DFT results

α-cristobalite SiO2(101) with 4.9 single silanols per nm², band of the torsion of CH3 bonded to C (one mode per cell) at the reacting site after the step O-H* + Si(nPr)Cl3 → O-Si(nPr)Cl2* + HCl, 1.6 nm² cell by rev-vdW-DF2 (remark: not checked against measurements; the product may have lower forms; less sure, as it couples to atoms that were held) -> integrated IR absorption intensity per cell, polarised along the surface normal 1.7 km/mol
otherwise H-covered Si(001)-2×1, band of the symmetric Si-H stretch of SiH3 bonded to Ge (mixed with the antisymmetric Si-H stretch of SiH3 bonded to Si; 2 modes per cell) at the reacting site after the step Si2H6(g) → SiH3* + SiH3* (at neighbouring atoms of two dimers in one row (bare Si and bare Ge)), 2.4 nm² cell by rev-vdW-DF2 (remark: not checked against measurements; the product may have lower forms) -> integrated IR absorption intensity per cell, polarised along the surface normal 26 km/mol
β-Si₃N₄(0001) with NH₂ and NH coverages of 6.0 and 6.0 nm⁻², band of the scissor of NH2 bonded to Si (3 modes per cell) at the reacting site before the step N-H* + Hf(OMe)4 → N-Hf(OMe)3* + MeOH, 1.5 nm² cell by rev-vdW-DF2 (remark: not checked against measurements) -> integrated IR absorption intensity per cell, polarised along the surface normal 87 km/mol
2×1-reconstructed (100) face of germanium with one hydrogen atom chemisorbed on every dimer atom, band of the rock of CH3 bonded to N (mixed with the antisymmetric deformation of CH3 bonded to N; the highest in wavenumber of 3 such; 3 modes per cell) at the reacting site after the step Ge-H* + Hf(NMe2)4 → Ge-Hf(NMe2)3* + HNMe2, 1.3 nm² cell by PBEsol (remark: not checked against measurements; the product may have lower forms; rough, from few k-points) -> in-plane infrared intensity Ix + Iy per cell 150 km/mol
(0001)-oriented α-Al₂O₃ with a hydroxylated surface (15.3 bridging OH sites/nm²), band of the O-H stretch of OH bonded to two Al (one mode per cell) at the reacting site after the step O-H* + Hf(MeCp)2Me(OMe) → O-Hf(MeCp)2(OMe)* + CH4, 1.4 nm² cell by PBEsol (remark: not checked against measurements; the product may have lower forms; rough, from few k-points) -> in-plane infrared intensity Ix + Iy per cell 40 km/mol
pristine Ru(0001) slab, band of the Ru-O stretch of O bonded to Mo and Ru (mixed with the skeletal bend at Mo bonded to Cl, two O and three Ru; Mo-Cl stretch of Cl bonded to Mo; the higher in wavenumber of 2 such; one mode per cell) at the reacting site after the step MoO2Cl2 → MoO2Cl* + Cl*, 1.0 nm² cell by r²SCAN+rVV10 (remark: not checked against measurements; the product may have lower forms) -> integrated IR absorption intensity per cell, polarised along the surface normal 22 km/mol